DFT results

crystal & case & theory & remark & surface energy [J m-2] \\
\hline
B2 TaW & (1 1 0) facet, 9.2 Å thick film & WC & doubtful: it includes the strain energy of another functional's geometry & 3.11 \\